Relaxed structures from a DFT study of interstitial Cu at the Al core of the 30° Shockley partial in AlAs (F-43m)

They can include metastable forms and reference structures, such as a clean host or a free molecule. Learned potentials proposed many of the starting structures, and made any amorphous part.

The defect in the dipole's cell (Al288As288Cu, net moment 1 μB), relaxed in r2SCAN:
577
Lattice="21.4726 -19.6914 0.9582 20.3661 19.6914 -0.876 0 0 16.0645" pbc="T T T"
As 12.515 9.414 -0.378
Al 14.853 10.219 -0.255
Al 28.771 10.248 -0.31
As 17.218 6.139 -0.208
As 24.187 6.135 -0.176
Al 19.541 6.951 -0.175
Al 26.498 6.953 -0.23
As 19.517 9.409 -0.187
As 26.468 9.407 -0.232
Al 21.838 10.227 -0.181
As 14.883 12.687 -0.228
Al 17.217 13.506 -0.151
Al 24.157 13.507 -0.172
Al 24.253 3.68 -0.123
As 21.841 12.685 -0.143
As 17.277 15.968 -0.06
As 24.183 15.964 -0.094
Al 15.215 0.407 0.028
Al 22.07 0.402 0.024
Al 19.613 16.806 -0.037
As 12.963 -0.451 0.092
Al 26.888 -2.862 0.207
As 31.663 -3.615 0.329
Al 12.998 -2.911 0.271
As 29.344 -6.948 0.382
Al 10.744 -6.282 0.467
Al 31.689 -6.146 0.493
As 10.759 -3.872 0.473
As 8.404 -7.005 0.599
Al 6.121 -2.885 0.723
Al 34.156 -2.875 0.819
As 6.179 -0.416 0.882
Al 3.932 0.437 0.967
Cu 32.136 -1.337 1.074
As 41.261 -0.422 1.074
Al 38.971 0.419 1.135
As 34.297 -0.368 1.23
As 4.236 2.885 1.213
Al 6.602 3.675 1.283
As 6.654 6.142 1.376
Al 34.556 3.76 1.476
As 34.59 6.204 1.514
As 32.235 3.065 1.628
Al 9.001 6.925 1.551
Al 11.348 10.245 1.61
As 11.436 2.812 1.66
As 13.706 6.133 1.705
Al 29.953 7.018 1.658
As 29.94 9.459 1.678
Al 13.757 3.669 1.778
Al 27.717 3.688 1.827
As 20.709 6.135 1.84
As 27.664 6.146 1.772
Al 16.037 6.947 1.787
Al 23.024 6.951 1.831
As 16.024 9.41 1.766
As 22.995 9.407 1.823
Al 18.353 10.226 1.82
Al 25.31 10.224 1.785
As 25.303 12.678 1.82
As 9.57 -0.606 1.858
As 30.041 -0.432 1.911
As 18.46 2.862 1.886
As 25.419 2.862 1.892
Al 20.774 3.678 1.899
As 18.369 12.688 1.858
Al 20.694 13.51 1.875
Al 23.065 16.807 1.94
As 23.259 -0.421 2.036
Al 11.761 0.385 2.046
Al 18.61 0.408 2.042
Al 25.559 0.41 2.002
As 20.743 15.97 1.962
As 16.314 -0.416 2.081
As 18.755 -16.812 2.212
Al 21.076 -15.985 2.174
As 21.142 -13.525 2.249
Al 21.139 -6.148 2.248
As 21.079 -3.691 2.176
Al 16.434 -2.872 2.201
Al 23.392 -2.875 2.18
Al 16.533 -12.683 2.308
Al 23.468 -12.709 2.258
As 16.534 -10.231 2.332
As 23.49 -10.247 2.283
Al 18.847 -9.418 2.286
Al 25.817 -9.439 2.327
As 18.824 -6.963 2.266
As 25.807 -6.976 2.295
Al 14.182 -6.161 2.344
As 14.139 -3.705 2.292
As 28.061 -3.706 2.264
Al 30.373 -2.898 2.333
Al 28.133 -6.166 2.369
Al 9.566 -2.986 2.427
Al 32.203 0.776 2.403
As 30.495 -10.282 2.467
Al 11.898 -9.448 2.462
As 11.885 -7.007 2.489
As 32.85 -6.958 2.532
Al 7.246 -6.194 2.621
Al 35.199 -6.182 2.735
As 7.256 -3.75 2.685
As 35.259 -3.718 2.84
Al 7.522 0.396 2.815
Al 37.61 -2.886 2.919
As 2.831 -0.42 2.976
Al 0.547 0.421 3.034
As 37.798 -0.426 3.119
Al 35.515 0.406 3.293
As 7.813 2.825 3.283
As 35.661 2.875 3.457
Al 33.437 7.007 3.543
Al 10.185 3.584 3.603
As 10.181 6.073 3.587
As 12.515 9.411 3.642
Al 31.143 3.852 3.686
As 31.103 6.276 3.666
Al 12.51 6.931 3.691
Al 28.781 10.254 3.703
As 14.948 2.855 3.824
As 28.896 2.864 3.822
As 17.214 6.133 3.809
As 24.192 6.138 3.837
Al 19.538 6.949 3.842
Al 26.501 6.964 3.783
As 19.518 9.408 3.829
As 26.473 9.418 3.782
Al 14.851 10.223 3.764
Al 21.839 10.228 3.836
As 14.876 12.69 3.798
Al 24.168 13.513 3.844
As 21.948 2.859 3.916
Al 17.274 3.673 3.876
Al 24.252 3.682 3.892
As 21.849 12.689 3.872
Al 17.21 13.507 3.869
As 24.215 15.975 3.921
As 19.795 -0.418 4.048
As 26.709 -0.42 4.036
Al 22.09 0.405 4.03
Al 29.007 0.398 4.019
As 17.266 15.969 3.968
Al 19.599 16.804 3.984
Al 15.104 0.403 4.062
As 22.219 -16.81 4.175
Al 17.608 -15.986 4.238
Al 24.555 -15.985 4.185
As 17.606 -3.694 4.207
As 24.571 -3.697 4.211
Al 19.909 -2.873 4.175
As 12.791 -0.431 4.154
As 17.669 -13.525 4.303
As 24.626 -13.523 4.268
Al 19.987 -12.704 4.265
Al 26.963 -12.716 4.333
As 20.002 -10.243 4.291
As 26.994 -10.248 4.348
Al 22.323 -9.427 4.288
As 15.354 -6.97 4.339
As 22.307 -6.967 4.265
Al 24.63 -6.156 4.291
Al 17.661 -6.149 4.275
Al 12.961 -2.884 4.29
Al 26.887 -2.87 4.253
As 13.071 -10.247 4.443
Al 15.377 -9.421 4.352
As 29.341 -6.956 4.4
As 31.697 -3.606 4.385
Al 29.329 -9.437 4.453
Al 10.704 -6.159 4.488
Al 31.669 -6.099 4.501
As 10.663 -3.69 4.498
As 8.401 -6.991 4.614
Al 6.171 -2.89 4.735
Al 34.077 -2.861 4.835
As 6.375 -0.425 4.85
Al 4.063 0.414 4.959
Al 32.276 0.686 4.97
As 41.21 -0.423 5.099
Al 38.919 0.416 5.17
As 4.259 2.873 5.221
As 34.4 -0.452 5.289
Al 6.615 3.669 5.285
As 6.661 6.138 5.383
Al 34.57 3.772 5.494
As 34.595 6.213 5.535
Al 9.005 6.925 5.562
Al 11.346 10.255 5.625
As 11.402 2.792 5.69
As 32.277 3.025 5.667
As 13.697 6.119 5.725
Al 29.947 7.03 5.693
As 29.937 9.468 5.701
Al 13.738 3.649 5.802
Al 27.711 3.693 5.818
As 27.66 6.15 5.783
Al 16.031 6.94 5.803
Al 23.026 6.95 5.846
As 16.022 9.404 5.781
As 22.995 9.406 5.839
Al 18.351 10.222 5.835
Al 25.31 10.221 5.802
As 25.3 12.674 5.839
As 18.464 2.862 5.9
As 25.413 2.861 5.902
Al 20.778 3.678 5.914
As 20.711 6.134 5.856
As 18.371 12.684 5.871
Al 20.695 13.509 5.888
Al 23.07 16.81 5.946
As 30.281 -0.374 5.99
Al 18.622 0.408 6.034
Al 25.532 0.406 6.027
As 20.749 15.969 5.971
As 16.331 -0.42 6.052
As 23.238 -0.424 6.057
As 18.744 -16.815 6.231
Al 21.067 -15.984 6.192
As 21.075 -3.693 6.198
Al 16.434 -2.875 6.205
Al 23.387 -2.877 6.2
Al 11.633 0.372 6.192
As 21.139 -13.523 6.266
Al 16.537 -12.679 6.327
Al 23.464 -12.702 6.275
As 23.492 -10.24 6.299
Al 18.848 -9.417 6.305
Al 25.821 -9.429 6.345
As 18.822 -6.962 6.287
As 25.818 -6.964 6.312
Al 14.185 -6.164 6.349
Al 21.137 -6.149 6.267
As 14.14 -3.711 6.282
As 28.118 -3.673 6.283
Al 30.445 -2.814 6.328
As 16.535 -10.228 6.353
Al 28.146 -6.14 6.384
As 30.496 -10.284 6.482
Al 11.897 -9.449 6.454
As 11.887 -7.009 6.452
As 32.838 -6.953 6.536
Al 7.243 -6.203 6.646
Al 9.548 -2.984 6.603
As 7.241 -3.761 6.728
Al 35.181 -6.166 6.756
As 35.226 -3.702 6.857
Al 37.582 -2.88 6.94
As 2.855 -0.415 6.939
Al 0.565 0.42 7.014
Al 7.389 0.421 6.961
As 9.565 -0.596 7.138
As 37.763 -0.421 7.175
Al 35.472 0.44 7.322
As 7.781 2.851 7.312
As 35.665 2.896 7.481
Al 10.169 3.593 7.629
As 10.174 6.079 7.606
Al 33.428 7.012 7.561
Al 31.113 3.778 7.681
As 31.111 6.223 7.674
Al 12.506 6.934 7.707
As 12.514 9.413 7.655
Al 28.77 10.249 7.723
As 14.964 2.856 7.838
As 28.851 2.89 7.832
As 17.218 6.139 7.824
Al 26.498 6.953 7.801
As 19.517 9.409 7.846
As 26.468 9.407 7.8
Al 14.85 10.223 7.777
As 14.878 12.689 7.805
Al 29.014 0.443 7.93
As 21.947 2.857 7.934
Al 17.281 3.682 7.889
Al 24.255 3.679 7.91
As 24.188 6.134 7.855
Al 19.541 6.951 7.857
Al 21.838 10.226 7.852
As 21.841 12.685 7.889
Al 17.213 13.506 7.88
Al 24.158 13.507 7.86
As 24.184 15.964 7.938
As 26.722 -0.413 8.029
As 17.274 15.967 7.97
Al 19.61 16.805 7.995
As 12.962 -0.45 8.124
As 19.768 -0.416 8.07
Al 15.214 0.407 8.06
Al 22.072 0.402 8.053
As 22.225 -16.81 8.184
Al 24.561 -15.986 8.192
As 17.591 -3.69 8.225
As 24.58 -3.693 8.223
Al 19.898 -2.871 8.191
Al 17.61 -15.983 8.26
As 17.672 -13.522 8.322
As 24.629 -13.525 8.278
Al 19.988 -12.702 8.284
Al 26.967 -12.724 8.344
As 20.006 -10.242 8.308
Al 22.325 -9.426 8.305
As 22.31 -6.966 8.281
Al 24.632 -6.152 8.305
Al 17.652 -6.147 8.293
Al 12.998 -2.91 8.303
Al 26.899 -2.863 8.252
As 26.995 -10.253 8.362
Al 15.367 -9.419 8.369
As 15.342 -6.966 8.358
As 29.34 -6.956 8.414
As 31.693 -3.605 8.402
As 13.054 -10.231 8.461
Al 29.329 -9.436 8.466
Al 10.744 -6.281 8.5
Al 31.668 -6.092 8.509
As 10.759 -3.871 8.505
As 8.404 -7.004 8.632
Al 6.122 -2.884 8.755
Al 34.047 -2.823 8.858
As 6.179 -0.416 8.914
Al 3.933 0.437 8.998
As 41.266 -0.423 9.103
Al 38.975 0.413 9.165
As 4.237 2.885 9.245
As 34.206 -0.378 9.262
Al 6.603 3.675 9.315
As 6.655 6.142 9.408
Al 34.545 3.756 9.515
As 34.587 6.202 9.548
Al 9.001 6.927 9.582
Al 11.346 10.257 9.64
As 11.435 2.812 9.693
As 32.237 3.026 9.67
As 13.706 6.134 9.738
Al 29.952 7.019 9.694
As 29.939 9.461 9.712
Al 13.756 3.669 9.811
As 27.662 6.148 9.803
Al 16.037 6.948 9.819
As 16.024 9.41 9.796
Al 25.31 10.225 9.816
As 9.569 -0.606 9.893
As 18.46 2.861 9.918
As 25.418 2.861 9.923
Al 20.774 3.677 9.93
Al 27.717 3.691 9.86
As 20.709 6.134 9.872
Al 23.025 6.951 9.863
As 22.995 9.407 9.855
Al 18.353 10.226 9.852
As 18.369 12.687 9.888
As 25.303 12.678 9.852
Al 20.693 13.509 9.907
As 30.079 -0.43 9.953
Al 25.554 0.406 10.032
As 20.744 15.969 9.992
Al 23.066 16.807 9.971
As 16.314 -0.416 10.113
As 23.254 -0.422 10.066
Al 11.76 0.385 10.078
Al 18.61 0.408 10.073
As 18.757 -16.816 10.244
Al 21.075 -15.985 10.206
As 21.076 -3.692 10.207
Al 16.434 -2.872 10.233
Al 23.388 -2.876 10.208
As 21.143 -13.525 10.282
Al 16.529 -12.685 10.342
Al 23.468 -12.708 10.29
As 23.491 -10.247 10.315
Al 18.846 -9.42 10.318
As 18.823 -6.964 10.298
As 25.809 -6.973 10.327
Al 21.137 -6.149 10.281
As 14.138 -3.705 10.325
As 28.092 -3.693 10.297
Al 30.411 -2.834 10.327
Al 32.208 0.674 10.326
As 16.533 -10.233 10.365
Al 25.818 -9.436 10.358
Al 14.182 -6.16 10.377
Al 28.135 -6.153 10.395
As 30.496 -10.282 10.498
Al 11.897 -9.446 10.496
As 11.885 -7.005 10.522
As 32.84 -6.951 10.547
Al 9.566 -2.985 10.46
Al 7.246 -6.194 10.654
As 7.256 -3.75 10.718
Al 35.185 -6.166 10.759
As 35.241 -3.703 10.844
Al 7.521 0.396 10.848
Al 37.598 -2.887 10.943
As 2.834 -0.42 11.007
Al 0.55 0.421 11.064
As 37.814 -0.432 11.15
Al 35.519 0.376 11.244
As 7.813 2.826 11.315
As 35.664 2.855 11.48
Al 10.185 3.585 11.635
As 10.181 6.074 11.619
Al 33.433 7.004 11.575
Al 31.141 3.834 11.707
As 31.102 6.264 11.697
Al 12.509 6.934 11.723
As 12.514 9.415 11.671
Al 28.78 10.255 11.736
As 17.214 6.133 11.841
Al 26.5 6.966 11.814
As 26.473 9.419 11.815
Al 14.85 10.225 11.793
As 14.875 12.693 11.818
As 14.949 2.855 11.857
As 21.946 2.859 11.948
As 28.887 2.865 11.855
Al 17.275 3.673 11.908
Al 24.25 3.682 11.922
As 24.191 6.138 11.869
Al 19.539 6.948 11.874
As 19.518 9.408 11.861
Al 21.839 10.228 11.868
As 21.849 12.688 11.904
Al 17.21 13.506 11.898
Al 24.168 13.513 11.876
Al 28.983 0.391 11.988
As 17.267 15.968 11.989
As 24.214 15.975 11.953
Al 19.6 16.804 12.013
As 19.793 -0.419 12.08
As 26.686 -0.42 12.073
Al 15.105 0.403 12.094
Al 22.088 0.404 12.061
As 22.221 -16.81 12.207
Al 24.555 -15.984 12.217
As 17.605 -3.695 12.24
As 24.565 -3.699 12.238
Al 19.908 -2.873 12.206
As 12.791 -0.43 12.187
Al 17.602 -15.991 12.265
As 17.669 -13.528 12.334
As 24.627 -13.523 12.3
Al 19.986 -12.705 12.297
As 20.002 -10.244 12.323
Al 22.322 -9.428 12.32
As 22.306 -6.969 12.297
Al 24.628 -6.157 12.32
Al 17.66 -6.15 12.307
Al 12.961 -2.884 12.323
Al 26.879 -2.869 12.263
Al 26.964 -12.715 12.365
As 26.995 -10.246 12.379
Al 15.375 -9.423 12.384
As 15.354 -6.972 12.371
As 29.343 -6.953 12.427
As 31.701 -3.594 12.4
As 13.07 -10.249 12.476
Al 29.33 -9.433 12.481
Al 10.704 -6.158 12.521
Al 31.668 -6.086 12.514
As 10.663 -3.689 12.532
As 8.4 -6.989 12.647
Al 6.171 -2.89 12.767
Al 34.077 -2.855 12.846
As 6.375 -0.425 12.884
Al 32.277 0.678 12.912
Al 4.062 0.415 12.992
As 41.217 -0.423 13.131
Al 38.928 0.416 13.193
As 34.406 -0.449 13.279
As 4.259 2.874 13.254
Al 6.615 3.67 13.317
As 6.662 6.139 13.415
Al 34.568 3.762 13.507
As 34.595 6.205 13.563
Al 9.005 6.926 13.594
As 11.402 2.792 13.723
As 32.279 3.002 13.686
Al 29.948 7.027 13.719
As 29.937 9.466 13.733
Al 11.346 10.257 13.655
Al 13.738 3.65 13.834
Al 27.705 3.697 13.841
As 13.697 6.119 13.756
As 27.658 6.154 13.815
Al 16.031 6.94 13.834
As 16.022 9.405 13.81
Al 25.309 10.221 13.834
As 18.464 2.861 13.933
As 25.409 2.863 13.935
Al 20.778 3.677 13.947
As 20.711 6.134 13.888
Al 23.026 6.95 13.878
As 22.995 9.406 13.872
Al 18.351 10.222 13.867
As 18.37 12.684 13.902
As 25.3 12.674 13.872
Al 20.695 13.509 13.92
As 30.276 -0.362 13.991
As 20.747 15.97 14.002
Al 23.069 16.81 13.978
As 16.331 -0.421 14.084
As 23.23 -0.425 14.092
Al 18.623 0.408 14.067
Al 25.52 0.408 14.057
Al 21.067 -15.984 14.223
As 21.073 -3.694 14.229
Al 16.435 -2.876 14.237
Al 23.384 -2.877 14.227
Al 11.633 0.372 14.225
As 18.745 -16.815 14.259
As 21.14 -13.524 14.298
Al 23.465 -12.702 14.307
As 23.492 -10.241 14.331
Al 18.847 -9.419 14.336
As 18.821 -6.963 14.319
As 25.819 -6.965 14.344
Al 21.136 -6.15 14.299
As 14.14 -3.711 14.315
As 28.097 -3.675 14.301
Al 30.405 -2.798 14.299
Al 16.536 -12.683 14.356
As 16.534 -10.23 14.385
Al 25.821 -9.43 14.376
Al 14.185 -6.165 14.381
Al 28.146 -6.141 14.406
As 30.497 -10.281 14.512
Al 11.897 -9.45 14.486
As 11.887 -7.01 14.485
As 32.841 -6.944 14.559
Al 9.547 -2.985 14.636
Al 7.243 -6.203 14.678
Al 35.191 -6.178 14.783
As 7.24 -3.761 14.761
As 35.247 -3.711 14.856
Al 37.6 -2.881 14.965
As 2.854 -0.414 14.973
Al 0.565 0.421 15.048
Al 7.388 0.422 14.994
As 9.564 -0.596 15.174
As 37.777 -0.422 15.203
Al 35.492 0.443 15.277
As 7.781 2.852 15.344
As 35.665 2.893 15.504
As 10.174 6.08 15.638
Al 33.43 7.007 15.587
Al 10.168 3.593 15.661
Al 31.11 3.774 15.682
As 31.112 6.219 15.701
Al 12.507 6.933 15.738
Al 29 0.454 15.911
As 14.964 2.856 15.87
As 28.847 2.895 15.858
Al 17.281 3.682 15.921
As 21.947 2.857 15.968
As 19.768 -0.416 16.104
As 26.717 -0.411 16.06
As 22.225 -16.81 16.217
Al 24.561 -15.986 16.224
Al 19.899 -2.871 16.224
Al 17.612 -15.983 16.287
As 24.63 -13.523 16.31
Al 19.988 -12.702 16.315
As 20.005 -10.242 16.34
Al 22.325 -9.426 16.337
As 22.31 -6.967 16.313
Al 24.632 -6.154 16.335
Al 17.652 -6.147 16.325
As 17.592 -3.691 16.258
As 24.574 -3.694 16.254
As 17.672 -13.522 16.352
Al 26.969 -12.723 16.376
As 26.997 -10.25 16.394
Al 15.367 -9.421 16.4
As 15.342 -6.967 16.39
As 13.054 -10.235 16.491
Al 29.333 -9.437 16.498
